Computed values

When a free-standing (100) film of 6 cation layers cut from antipolar orthorhombic (Pbca) HfO2 (indexed on a 10.0 × 5.2 × 5.0 Å cell, at +3% biaxial strain, bare) is calculated with PBEsol on r²SCAN+rVV10 geometries (remark: not checked against measurements), the energy of the equally strained parent crystal relative to the unstrained bulk monoclinic (P21/c) phase is 118.1 meV per cation.
We ran r²SCAN+rVV10 on a slab model of the orthorhombic Pca21 Hf₀.₅Zr₀.₅O₂ (101) surface (free-standing, 8 cation layers) (polar axis c, Hf and Zr in alternate planes, at -1.5% biaxial strain, bare, faces named by its polarization as cut) (remark: not checked against measurements) and found that its energy of the equally strained parent crystal relative to the unstrained bulk monoclinic (P21/c) phase is 57.9 meV per cation.
We ran r²SCAN+rVV10 on a freestanding (100)-oriented antipolar Pbca ZrO₂ thin film with a thickness of 6 cation layers (indexed on a 10.1 × 5.3 × 5.1 Å cell, at +3% biaxial strain, bare) (remark: not checked against measurements) and found that its energy of the equally strained parent crystal relative to the unstrained bulk monoclinic (P21/c) phase is 94.6 meV per cation.